First-principles data

CrTaSe4 (P2/m); r2SCAN+rVV10; mean Bader basin volume (Cr) 10.3 Å³; mean Bader basin volume (Ta) 13.0 Å³; mean Bader basin volume (Se) 28.1 Å³
C17H12N6O3S2 (C2/c); r2SCAN+rVV10; mean Bader basin volume (C) 9.3 Å³; mean Bader basin volume (H) 6.3 Å³; mean Bader basin volume (O) 14.7 Å³; mean Bader basin volume (N) 15.2 Å³; mean Bader basin volume (S) 26.9 Å³